Task: estimate the r²SCAN+rVV10 result for the reaction O-Mo(NtBu)2(NMe2)* + H → O-Mo(NtBu)2* + HNMe2 (ligand's removal by a hydrogen atom; following O-H* + Mo(NtBu)2(NMe2)2 → O-Mo(NtBu)2(NMe2)* + HNMe2; the grafted Mo is bonded to one O of the surface) on α-cristobalite SiO2(101) with 4.9 single silanols per nm² (1.63 nm² cell).
Answer: net Bader charge of the reacting Mo atom at the saddle point 2.17 e, net Bader charge of the reacting N atom at the saddle point -1.00 e and net Bader charge of the reacting H atom at the saddle point -0.05 e

Task: estimate the r²SCAN+rVV10 result for the reaction Mo(NtBu)2(NMe2)2 → Mo(NtBu)(NMe2)2* + NtBu* (Mo(NtBu)2(NMe2)2 = bis(tert-butylimido)bis(dimethylamido)molybdenum) on bare copper(111) (lateral cell area: 1.48 nm²).
Answer: net Bader charge of the reacting Mo atom at the TS 1.85 e and net Bader charge of the reacting N atom at the TS -1.14 e

Q: What does r²SCAN+rVV10 give for the reaction MoO2Cl2 → MoOCl2* + O* on bare Ru(10-10) (0.92 nm² cell) (remark: r2SCAN+rVV10's magnetism here may be an artefact)?
A: The net Bader charge of the reacting Mo atom at the TS is 1.55 e and the net Bader charge of the reacting O atom at the TS is -0.95 e.

Q: What does r²SCAN+rVV10 give for the reaction MoO2Cl2 → MoOCl2* + O* at a full inhibitor layer of (dimethylamino)trimethylsilane (bound by SiMe3(NMe2) → SiC5H14N* + ½ H2; 2.0 per nm²) on bare cobalt(0001) (lateral cell area: 1.47 nm²) (remark: its electronic state is in doubt)?
A: The net Bader charge of the reacting Mo atom at the TS is 1.59 e and the net Bader charge of the reacting O atom at the TS is -1.04 e.